{"formula": "AuInO2", "sg": "P63/mmc", "xc": "PBEsol+D3(BJ)", "remark": "doubtful", "density of states within about 0.2 eV of the Fermi level [states/eV per atom]": 0.064}
{"formula": "1T-PtSe2", "xc": "optB88-vdW", "remark": "doubtful: it relaxed to a cell whose proportions differ from the given one's by over 8%", "density of states within about 0.2 eV of the Fermi level [states/eV per atom]": 0.160, "mean Fermi velocity [10⁵ m/s]": 3.453}